First-principles data

near-interface N dangling bond back-bonded to two Ga and one Al for Si3N4 on polar Al0.25Ga0.75N faces, 1.1 Å inside Al0.25Ga0.75N from interface 2, Si3N4/Al0.25Ga0.75N on the (000-1) N face by DFT-HSE06 (remark: one site in one model; shallow levels aren't counted) → stable charge with the Fermi level at the VBM of Al0.25Ga0.75N 0.00 e, stable charge with the Fermi level at the CBM of Al0.25Ga0.75N -1 e
interstitial H near the Al2O3/Al0.25Ga0.75N(0001) interface, a-Al2O3/Al0.25Ga0.75N(0001) (Ga face) interface 1, 1.2 Å into the a-Al2O3, 1 O bonded at q = +1, 1 Al bonded at q = -1 by HISS (remark: one site in one model; shallow levels aren't counted; its depth differs with its charge) → stable charge with the Fermi level at the VBM of Al0.25Ga0.75N 1 e, stable charge with the Fermi level at the CBM of Al0.25Ga0.75N -1 e